compound & system & theory & remark & transition level above valence band of monoclinic HfO2 (+1/0) [eV] \\
\hline
O interstitial near the m-HfO2(001)/a-SiO2 interface & 0.3 Å into the monoclinic HfO2 from interface 2, bonded to 2 O at charge +2, bonded to 2 Hf + 1 Si at charge -2 & DFT (r2SCAN) & one site in one model; the defect moves or rebonds away from this site; its depth differs with its charge; the same calculation in HSE06 missed its lab check & 1.10 \\